Task: estimate the HSE06 on r²SCAN geometries result for an O atom (bonded to 2 In and 2 Zn at 1.94 to 2.19 Å) in amorphous In-Zn oxide (In:Zn = 2:1) (defect-free, quenched sample 3) (remark: such values missed their lab check; a learned potential made the glass).
Answer: NQCC C_Q for ¹⁷O 1.50 MHz

Q: What does DFT-r2SCAN give for an O atom (bonded to 3 Ga; 2.98 Å from the defect) at interstitial H (charge +1; as a hydroxyl; nearest metals Ga at 2.6 Å, Ga at 2.6 Å, Ga at 2.7 Å, Ga at 3.1 Å and In at 3.3 Å) in amorphous In-Ga oxide (In:Ga = 1:2) (remark: such values missed their lab check; a learned potential made the glass; includes a lasting rearrangement of the glass)?
A: The NQCC C_Q for ¹⁷O is 6.11 MHz and the quadrupole asymmetry parameter η is 0.34.

Task: estimate the DFT-PBEsol result for the band of the Mo-Cl stretch of Cl bonded to Mo (one mode per cell) at the reacting site after the step O-MoCl3(OH)* + H2O → O-MoCl2(OH)2* + HCl (earlier: MoCl5 binds at O-H and loses Cl as HCl, then H2O replaces the grafted group's Cl with OH, releasing HCl) on α-cristobalite SiO2(101) slab bearing 4.9 single silanols (≡Si-OH) per square nanometer of surface (1.6 nm² cell) (remark: not checked against measurements; the product may have lower forms).
Answer: out-of-plane IR intensity per cell 22 km/mol

Task: estimate the ωB97M-V/SMD//B3LYP-D4 result for the aqueous cleavage of the Si-N bond of Si(NH2)2(OH)-NHSiH3 (a cluster model of silicon nitride) by water (4 further explicit waters, in pure water, associative path) (remark: this method missed its lab check; the change with temperature is unreliable; ωB97M-V's Si-N barriers are far below those from measured etch rates).
Answer: Gibbs free energy barrier at 80 °C (largest rise from the reactants or any preceding minimum) 69.7 kJ mol⁻¹, base-10 logarithm of the per-bond Eyring rate (s⁻¹) in neat water at 80 °C 2.6, Gibbs free energy barrier at 160 °C (largest rise from the reactants or any preceding minimum) 86.5 kJ mol⁻¹ and base-10 logarithm of the per-bond Eyring rate (s⁻¹) in neat water at 160 °C 2.5